First-principles data

r2SCAN+rVV10 run on ZrO2 in the tetragonal P42/nmc phase with 6.25% magnesium and 12.5% niobium substitution on the cation sublattice, fully relaxed, single Zr26Nb4Mg2O64 SQS finished: mean Bader net atomic charge on niobium = 2.87 e, mean Bader net atomic charge on zirconium = 2.69 e, mean Bader net atomic charge on magnesium = 1.77 e, mean Bader net atomic charge on oxygen = -1.33 e